| Compound | Space group | Case | Functional | Remark | Result |
|---|---|---|---|---|---|
| interstitial hydrogen near the interface between Si2N2O and Si(001) | - | within amorphous Si2N2O, 0.4 Å off interface 2, attached to 1 N in charge state q = +1, to 1 N in charge state q = -1 | TASK | one site in one model; a metastable level in HSE06; the H stays a proton, with its electrons on the stack's own atoms; the same calculation in HSE06 missed its lab check | 0/-1 CTL with respect to the VBM of Si 0.72 eV |
| alpha-AlF3 (01-12) slab with one surplus AlF3 formula unit on the surface | - | reaction Al(dmae)3* → Al(dmae)3(g) (dmae = 2-dimethylaminoethoxide) at the added Al atom (originally bonded to 5 F), 1.92 nm² slab cell | r2SCAN+rVV10 | not checked against measurements | energy change on desorption of the etch product 5.18 eV |
| sinoite (N2OSi2) | - | P_{Si}–C_{N} complex, lowest-energy structure taken separately for each charge | DFT (r2SCAN) | the pair may not be bound; not checked against measurements | lowest diagonal component of the elastic dipole tensor in its principal axes, for charge state -2 and a Fermi level at the valence band edge (positive if it swells the crystal) 6.4 eV; P2 (principal elastic dipole components ordered P1 ≤ P2 ≤ P3, positive = expansive), q = -2, EF = E_VBM 12.5 eV; maximum eigenvalue of the elastic dipole tensor Pij for q = -2 and EF = E_VBM (positive = expansive) 21.5 eV |
| Hf(CpH)Cp adsorbed on Hf/N-terminated HfN(100) | - | - | RPBE//rev-vdW-DF2 | the same calculation in rev-vdW-DF2 missed its lab check | energy of formation from Hf(s), CH4(g) and H2(g) 12.29 eV |
| Si(111), with one OH on each top Si atom | - | band of the O-H stretch of OH bonded to Si (3 modes per cell) at the reacting site after the step O-H* + HfCl4 → O-HfCl3* + HCl, 1.2 nm² cell | r2SCAN+rVV10 | an idealized termination; the product may have lower forms | ω_harm (lowest mode of the band) 3765 cm⁻¹; harmonic frequency ω of the band's highest-frequency mode 3777 cm⁻¹ |
| BN | F-43m | point defect V_{N}, net magnetization 1 μB (q = 0), 0 μB (q = -1) | hybrid DFT (HSE06) | such values missed their lab check | full width at half maximum of the emission band at 0 K for hole capture at charge -1 0.87 eV |
| amorphous indium-zinc oxide (1:5 In:Zn) | - | O atom (bonded to 1 In and 3 Zn; 3.96 Å from the defect) at an O vacancy holding one H (charge -1; as H on metal; the missing O was bonded to 1 In and 3 Zn; nearest metals Zn at 1.9 Å, Zn at 2.0 Å, Zn at 2.1 Å, In at 2.6 Å and Zn at 3.1 Å) | LAK on r2SCAN geometries | such values missed their lab check; a learned potential made the glass; metals trap two of the electrons, and in HSE06 such forms are almost never as stable as charge +1 | C_Q (e²qQ/h) of ¹⁷O 1.63 MHz |
| gas-phase conversion of Mo(NH2)F5 to Mo(NH2)2F4 via protonolysis by NH3 with release of HF | - | - | r2SCAN-D4//ωB97X-D3(BJ) | the same calculation in ωB97M-V missed its lab check on transition metals' reaction enthalpies | ΔH of reaction at 298 K 36.1 kJ/mol |
| metal-ferroelectric-metal stack of (111)-oriented Pca2_1 Hf0.5Zr0.5O2 and Rh(111) electrodes at zero bias | - | 6 cation planes thick, ordered alloy, fcc Rh strained to fit the film, abrupt single-domain model, polarization counted from cubic fluorite, polarized from bottom to top, with one O vacancy just above cation plane 1 from the bottom (by its place in the cubic fluorite), on a site that is threefold in the bulk, one per 45 Å², neutral cell, planes counted from the interface that the polarization points away from | r2SCAN+rVV10 | not checked against measurements; the vacancy moved to another sort of site, and these values are for that one | polar cation–anion off-centring along the film normal in cation layer 1 0.12 angstrom; polar cation–anion off-centring along the film normal in cation layer 2 0.17 angstrom; polar cation–anion off-centring along the film normal in cation layer 3 0.18 angstrom; polar cation–anion off-centring along the film normal in cation layer 4 0.18 angstrom; polar cation–anion off-centring along the film normal in cation layer 5 0.18 angstrom; polar cation–anion off-centring along the film normal in cation layer 6 0.24 angstrom |
| MoP | P-6m2 | Ni migration by the vacancy mechanism, on P's site, paired with a vacancy of P, rich limits set by the pure elements or spontaneous vacancies, ignoring other compounds | RPBE on r2SCAN geometries | the same calculation in r2SCAN missed its lab check; an upper bound; diffusion in real samples may be far faster | activation energy for diffusion including vacancy formation in the molybdenum-rich limit 3.27 eV; activation energy for diffusion including vacancy formation in the phosphorus-rich limit 4.52 eV |
| hydroxylated (-111) facet of m-HfO2 bearing 2.3 terminal and 2.3 bridging OH groups plus 2.3 adsorbed H2O per nm² | - | surface Hf atom (bonded to 6 O, and to S of the adsorbate; 1.9 Å below the adsorbate-free surface's top heavy atom) beside reacted H2S (split into SH (on Hf) and H (on O)), adsorbate coverage of 0.76 per nm² | HSE06 ΔSCF on r2SCAN+rVV10 geometries | its lab check passed, but had no case like this; other products may be lower; less sure for a transition metal in a compound | Hf 4f7/2 binding energy shift relative to the substrate peak 0.17 eV |
| amorphous InGaZnO4 with 6.9 OH per nm² | - | surface Ga atom (bonded to 4 O, and to N of the adsorbate; 0.9 Å below the adsorbate-free surface's top heavy atom) beside the adsorbed product of the step O-W(NtBu)2(NMe2)* + H2O → O-W(NtBu)2(OH)* + HNMe2 (earlier: W(NtBu)2(NMe2)2 binds at O-H and loses NMe2 as HNMe2), coverage 0.86 per nm² | r2SCAN ΔSCF on r2SCAN+rVV10 geometries | its lab check passed, but had no case like this; one small patch, and a learned potential made the glass; the surface is metastable, as it has a lower form; its calibration, in a metal, may not carry over; the product may have lower forms | EB(Ga 2p3/2) (adsorbate-free surface E_vac = 0, calibrated to one experimental line) 1121.78 eV |
| ZrO2 | P42/nmc | tetragonal structure, in tension along [110], other stresses relaxed | DFT (r2SCAN) | past the first instability in r2SCAN | volume change at 50% tensile strain 54.9 %; volume change at 52.5% tensile strain 57.2 %; volume change at 55% tensile strain 55.5 % |
| the aqueous cleavage of the Si-N bond of SiF3-N(CH3)2 (a cluster model of SiCN) by water | - | 3 further explicit waters, in pure water, associative path | ωB97M-V/SMD//B3LYP-D4 | this method missed its lab check | ΔGRC relative to isolated reactants (T = 25 °C) 22.0 kJ/mol; activation free energy from the separated reactants to the first transition state (Si–O bond formation) at 25 °C 38.7 kJ/mol; ΔG for forming the first intermediate, an adduct, from the separate reactants at 25 °C 24.0 kJ/mol; ΔG(separated reactants → adduct Int2) at 25 °C 29.8 kJ/mol; G_rel of the 3rd intermediate (adduct, T = 25 °C, zero at isolated reactants) -57.4 kJ/mol; Gibbs energy of the fourth transition state relative to the separated reactants, Si-N breaks and 2 H transfers, 25 °C -13.6 kJ/mol |
| ordered Hf0.5Zr0.5O2 | Pc | N_{O}–N_{O} complex, chemically ordered alloy, most stable configuration at every charge state | DD-r2SCAN | the supercell may bias an open shell's anisotropy; not checked against measurements | dΔE_f/dε for (001) in-plane biaxial strain (positive in tension), q = +3, εF = 0 at the VBM -257 meV/%; strain coefficient of the formation energy for uniaxial stress along [100], tension positive, charge state q = +3, EF = VBM -142 meV/% |
| an O vacancy near the interface of amorphous Y2O3 on amorphous SiO2 | - | 5.6 Å into the amorphous SiO2 from interface 1, at a site bonded to 2 Si | TASK | one site in one model; includes a wider rearrangement of the stack; an unsure charge correction; the same calculation in HSE06 missed its lab check | effective correlation energy U for defect charge q = +1 -2.74 eV |
| amorphous oxide with a metal composition of In:Ga:Zn = 5:1:3 | - | O atom (bonded to 2 In and 1 Zn; 2.91 Å from the defect) at an O vacancy holding two H (charge 0; as two H on metals; the missing O was bonded to 2 In, 1 Ga and 1 Zn; nearest metals Zn at 2.1 Å, Ga at 2.1 Å, In at 2.2 Å, In at 2.3 Å and In at 3.4 Å) | DFT (r2SCAN) | not checked against measurements; a learned potential made the glass; with the core hole its sign may differ | O 1s XPS binding energy shift (initial-state approximation) referenced to the mean of all O sites in the defect-free film -0.45 eV; initial-state oxygen 1s core-electron binding energy minus that of the same atom without the defect 0.00 eV |
| calcium-doped Hf0.5Zr0.5O2 in the polar Pca2_1 phase, Ca on 6.25% of cation sites with compensating V_O on 3.12% of O sites | - | in-plane cell vectors of the polar phase's (001) plane scaled by -2% biaxial strain, own orientation of lowest energy, one special quasi-random Hf15Zr15Ca2O62 cell | DFT (r2SCAN) | not checked against measurements | pseudocubic short-axis length 4.955 angstrom; intermediate axis length of the pseudocubic unit cell 5.167 angstrom; long-axis lattice parameter of the pseudocubic cell 5.300 angstrom |
| Ta2N | P-3m1 | free-standing 0.44 nm thick (10-10) film, 5 atomic layers, both faces Ta-terminated and cut 0.89 Å above the next Ta layer | DFT (r2SCAN) | - | electronic density of states at the Fermi energy, N(EF) 0.881 states/(eV atom) |
| AlN | - | point defect K_{Al}, charge -2, atom: N with 3 Al at 1.79 to 1.80 Å and 1 K at 2.37 Å, 2.4 Å from the defect | PBEsol ΔSCF on r2SCAN geometries | such values missed their lab check | N 1s core-level shift relative to the perfect crystal -2.33 eV |
| Zr-doped Pd(100) (one substitutional Zr in the topmost layer) | - | - | BEEF-vdW on rescaled rev-vdW-DF2 geometries | the same calculation in rev-vdW-DF2 missed its lab check on pure metals | Zr_Pd defect formation energy with chemical potentials from solid Zr and solid Pd -3.06 eV; segregation energy relative to the equivalent site 3.9 Å below the surface (negative if this site is favored) 0.83 eV |
| GaN (space group P6_3mc) doped with 6.1×10²⁰ cm⁻³ of As replacing 1.39% of the N atoms | - | periodic dopants in charge state q = 0, undoped lattice parameters from r2SCAN, w/o SOC | DFT (r2SCAN) | not checked against measurements | impurity potential seen by electrons 0.65 eV from EC at a crystal momentum transfer of 0.40 Å⁻¹ (rms matrix element × V_cell) 28 eV Å³ |
| 4H-SiC | P63mc | Cl on C's site next to N on C's site, in its lowest form at each charge | hybrid DFT (HSE06) | not checked against measurements | change in defect formation energy at -1.5% volumetric strain under hydrostatic deformation, charge state +2, Fermi level at the VBM 253 meV; change in defect formation energy at +1.5% volumetric strain under hydrostatic deformation, charge state +2, Fermi level at the VBM -249 meV; strain-induced shift in formation energy under -2% in-plane biaxial strain on (001), q = +2, EF = E_VBM 754 meV; strain-induced shift in formation energy under +2% in-plane biaxial strain on (001), q = +2, EF = E_VBM -459 meV; ΔE_form (-1% strain, uniaxial stress ∥ [100], q = +2, EF at VBM, most stable orientation) 170 meV; ΔE_form (+1% strain, uniaxial stress ∥ [100], q = +2, EF at VBM, most stable orientation) -195 meV |
| aqueous Si(OH)2F-OSiH3 + HF2⁻ reaction (Si–O cleavage, SiO2 cluster model) | - | etchant 1 mol dm⁻³, 1 additional explicit solvent water, associative mechanism | ωB97M-V/SMD//B3LYP-D4 | this method missed its lab check; with so few waters the separated reactants lie too high, so the etchant seems too reactive | ΔGRC relative to isolated reactants (T = 25 °C) 4.5 kJ/mol; activation free energy from the separated reactants to the first transition state (Si–F bond formation) at 25 °C 18.0 kJ/mol; Gibbs free energy of the intermediate (adduct) relative to the separated reactants at 25 °C 4.6 kJ/mol; free-energy change from the separated reactants to the second transition state (Si–O bond scission accompanied by hydrogen transfer) at 25 °C 31.7 kJ/mol; free energy of the product complex with respect to the isolated reactants at 25 °C -17.5 kJ/mol |